First-principles data

Ti3SiO8 in P2/m, -3.6% biaxial strain in the (001) plane
functional: DFT-PBEsol
remark: doubtful
electron effective mass: 1.00 m₀

Nb3Si4C5Ge2 in Cm
functional: DFT-PBEsol
mean first-shell distance at the Nb site: 2.344 Å

Ga3TeSe2 in Cm, -1.2% biaxial strain in the (001) plane
functional: PBE+D3(BJ)
volume: 26 Å³/atom

Sc6GaC2Bi in P4/mmm
functional: PET-MAD-S 1.6 (machine-learned potential)
Hill-averaged shear modulus G_H: 71.77 GPa
modulus of elasticity (Hill average): 172.8 GPa
elastic constant C11: 206.7 GPa
elastic constant C12: 43.91 GPa
elastic constant C13: 40.72 GPa
elastic constant C33: 211.6 GPa